According to HSE06 on r²SCAN geometries, an H atom (neighbours In at 1.71 Å (which has 3 O); nearest O at 2.70 and 3.15 Å) at interstitial H (charge -1; as H on metal; nearest metals In at 1.7 Å, Zn at 2.8 Å, Ga at 3.6 Å and Ga at 3.8 Å) in amorphous InGaZnO4 of low density (4.75 g/cm³) (remark: such values missed their lab check, which had only other elements; a learned potential made the glass; usually not the lowest form at this charge) has a ²H C_Q of 0.066 MHz and an asymmetry parameter η of the electric field gradient tensor of 0.02.

According to HSE06 on r²SCAN geometries, an H atom (of a hydroxyl; nearest O at 1.011 and 1.62 Å; its O has Ga at 2.13 Å (which has 5 O), In at 2.24 Å (5 O), In at 2.36 Å (6 O), In at 2.57 Å (6 O)) at interstitial H (charge -1; as a hydroxyl; nearest metals Ga at 2.5 Å, In at 2.6 Å, In at 2.8 Å, In at 2.9 Å and In at 3.0 Å) in a-InGaO (In:Ga = 1:1) (remark: such values missed their lab check, which had only other elements; a learned potential made the glass; metals trap two of the electrons, and in HSE06 such forms are almost never as stable as charge +1; includes a lasting rearrangement of the glass) has a ²H C_Q of 0.170 MHz and an asymmetry parameter η of the electric field gradient tensor of 0.06.

At the DFT-r2SCAN level, an H atom (neighbours Zn at 1.69 Å (which has 3 O), In at 1.87 Å (5 O); nearest O at 2.41 and 2.51 Å) at interstitial H (charge -1; as H on metal; nearest metals Zn at 1.7 Å, In at 1.9 Å, Zn at 2.6 Å, Zn at 2.8 Å and Zn at 3.2 Å) in a-InZnO (In:Zn = 1:3) (remark: such values missed their lab check, which had only other elements; a learned potential made the glass; usually not the lowest form at this charge) shows a ²H C_Q of 0.060 MHz and an asymmetry parameter η of the electric field gradient tensor of 0.39.

According to LAK on r²SCAN geometries, an H atom (of a hydroxyl; nearest O at 0.978 and 1.87 Å; its O has Zn at 2.08 Å (which has 4 O), Zn at 2.13 Å (5 O), Zn at 2.16 Å (5 O)) at interstitial H (charge -1; as a hydroxyl; nearest metals Zn at 2.3 Å, Zn at 2.4 Å, Zn at 2.8 Å, Zn at 2.8 Å and In at 2.8 Å) in amorphous mixed oxide of indium, gallium and zinc in the atomic proportions 5:1:6 (remark: such values missed their lab check, which had only other elements; a learned potential made the glass; it may ionize in a larger cell; metals trap two of the electrons, and in HSE06 such forms are almost never as stable as charge +1; includes a lasting rearrangement of the glass) has a ²H C_Q of 0.255 MHz and an asymmetry parameter η of the electric field gradient tensor of 0.05.